DFT results

Crystal	Symmetry	Case	Theory	Remark	Result	measured
U₂S₃OCl₄	R3m	-	rVV10	-	energy of formation -1.56 eV per atom	-
Zr₃GeO₈	I4̄2m	Pd(Ge) center, substituted fraction x = 1/4	r2SCAN+rVV10	-	substitution energy 6.42 eV	-
nickel monoselenide	R3̄m	2D sheet, 1L	DFT-r2SCAN	doubtful: it includes the strain energy of another functional's geometry	energy of formation -0.27 eV per atom	-
vanadium chromium germanide (V₃Cr₃Ge₂)	R32	-	DFT-r2SCAN	-	volume 12.4 Å³ per atom	-
Hf₄TiZn₅ intermetallic	P4/mmm	-	PET-OMAD-S (machine-learned potential)	-	energy of formation -0.23 eV per atom	-
gamma-manganese(IV) oxide	C2/m	(001)-oriented surface, slab thickness = 10.5 Å	PBEsol+DMFT	not the ground state	calculated band gap 1.00 eV	bulk MnO2 (β, P42/mnm): band gap 0.26 eV
silver cadmium gallium selenide (AgCd₂GaSe₄)	Cm	(010)-oriented surface, slab thickness = 8.4 Å	HSE03	-	ionization potential 5.99 eV	-
stannite-type SnHgCu₂Se₄	-	Nb(Sn) center, substituted fraction x = 1/4	DFT-r2SCAN	doubtful: the moment doesn't fit the electron count, so bands are partly filled on this k-mesh	net spin moment of the cell 0.557 μB; largest spin moment on one atom 0.366 μB	-